DFT results

ordered ZrIn$_{0.5}$Al$_{0.5}$ [P4/mmm, No. 123], point defect Si$_\text{Al}$, 1 out of 8 | r2SCAN | DOS near E$_F$ (about ±0.4 eV) 0.608 states/eV per atom
Y$_6$C$_2$PS$_3$ [C2/m, No. 12], point defect N$_\text{C}$, 1 out of 6 | HSE06 | DOS near E$_F$ (about ±0.4 eV) 0.177 states/eV per atom
InGa$_5$N$_5$Sb [P3m1, No. 156], neutral point defect v$_\text{Ga}$ (site 5 of 5), 36 atoms per supercell | HSE06 | DOS near E$_F$ (about ±0.4 eV) 0.128 states/eV per atom
scandium gallium nitride Sc$_6$Ga$_2$N [Fm$\bar{3}$m, No. 225], point defect Hg$_\text{Ga}$, 1 out of 8 | AM05 | DOS near E$_F$ (about ±0.4 eV) 0.838 states/eV per atom
vanadium aluminum sulfide V$_4$AlS$_8$ [F$\bar{4}$3m, No. 216], point defect Br$_\text{S}$ (4-fold site), 1 out of 16 | BLYP | DOS near E$_F$ (about ±0.4 eV) 0.443 states/eV per atom | spin polarization around the Fermi energy -17.01 % | total spin magnetic moment of the cell 8.845 Bohr magnetons | largest atomic spin magnetic moment 1.411 Bohr magnetons
La-Pd-Sn compound La$_4$Pd$_2$Sn$_5$ [C2/m, No. 12], point defect Ca$_\text{La}$ (15-fold site), 1 out of 12 | r2SCAN | DOS near E$_F$ (about ±0.4 eV) 0.476 states/eV per atom
Ba-Mg-Sn compound Ba$_2$Mg$_6$Sn$_3$ [P31m, No. 157], point defect Ca$_\text{Mg}$ (7-fold site), 1 out of 18 | MS2 | DOS near E$_F$ (about ±0.4 eV) 0.367 states/eV per atom
WMo2O8, neutral W-on-Mo antisite in a sheet, 33-atom cell | r2SCAN | DOS near E$_F$ (about ±0.4 eV) 0.268 states/eV per atom
barium silver gallium germanide Ba$_2$AgGa$_4$Ge$_3$ [P$\bar{4}$m2, No. 115], neutral point defect Ga$_\text{i}$, 30 atoms per supercell | PBEsol | DOS near E$_F$ (about ±0.4 eV) 0.342 states/eV per atom
Ru-Ni-Cu compound RuNiCu [P3m1, No. 156], point defect Ag$_\text{Ru}$, 1 out of 9 | HSE06 | DOS near E$_F$ (about ±0.4 eV) 0.668 states/eV per atom
CaF2-type PtAl$_2$, point defect Cd$_\text{Al}$, 1 out of 16 | AM05 | DOS near E$_F$ (about ±0.4 eV) 0.383 states/eV per atom
Ti2AgAl3 [R-3m], Hg substituting for Al, 1 in 12 | PBEsol | DOS near E$_F$ (about ±0.4 eV) 0.877 states/eV per atom | spin polarization around the Fermi energy -5.54 % | total spin magnetic moment of the cell 2.59 Bohr magnetons | largest atomic spin magnetic moment 0.296 Bohr magnetons
zirconium nickel copper silicide ZrNiCuSi$_2$ [I$\bar{4}$m2, No. 119] | r2SCAN | DOS near E$_F$ (about ±0.4 eV) 0.286 states/eV per atom
W-Pt compound WPt [Amm2, No. 38], point defect Pd$_\text{Pt}$ (next to 4 Pt and 8 W), 1 out of 18 | PBEsol | DOS near E$_F$ (about ±0.4 eV) 0.602 states/eV per atom
W3TaNb2Pt6 [C2/m] | v2-sregTM | DOS near E$_F$ (about ±0.4 eV) 0.666 states/eV per atom
Ge$_5$Si$_2$C$_9$ [Pm, No. 6], neutral point defect Ge$_\text{i}$, 32 atoms per supercell | PBEsol | DOS near E$_F$ (about ±0.4 eV) 0.132 states/eV per atom